DFT results

5-layer stack of H-MoTe2 in AbA BcB AbA BcB CaC stacking, site order: bottom to top, uppercase = anion by DFT (LDA) (remark: not checked against measurements) → mean electrostatic potential at layer 2's atoms minus layer 1's (from the bottom) -48.9 mV, mean electrostatic potential at layer 3's atoms minus layer 2's (from the bottom) 58.6 mV, mean electrostatic potential at layer 4's atoms minus layer 3's (from the bottom) -64.9 mV, mean electrostatic potential at layer 5's atoms minus layer 4's (from the bottom) -79.7 mV
a 5-layer stack of InSe in AbbA CaaC BccB CaaC AbbA stacking, sites lettered from the bottom, anions in capitals by optB86b-vdW (remark: not checked against measurements) → mean electrostatic potential at layer 2's atoms minus layer 1's (from the bottom) 28.9 mV, mean electrostatic potential at layer 3's atoms minus layer 2's (from the bottom) 11.9 mV, mean electrostatic potential at layer 4's atoms minus layer 3's (from the bottom) -11.9 mV, mean electrostatic potential at layer 5's atoms minus layer 4's (from the bottom) -29.0 mV
4-layer stack of MoSi2N4 in AbBcBbA BcCaCcB CaAbAaC BcCaCcB stacking, site order: bottom to top, uppercase = anion by r²SCAN+rVV10 (remark: not checked against measurements) → mean electrostatic potential at layer 2's atoms minus layer 1's (from the bottom) 132.9 mV, electron transfer upward from layer 1 to layer 2 -2.64 ×10¹² cm⁻², mean electrostatic potential at layer 3's atoms minus layer 2's (from the bottom) 128.9 mV, electron transfer upward from layer 2 to layer 3 -2.67 ×10¹² cm⁻², mean electrostatic potential at layer 4's atoms minus layer 3's (from the bottom) -129.5 mV, electron transfer upward from layer 3 to layer 4 2.64 ×10¹² cm⁻²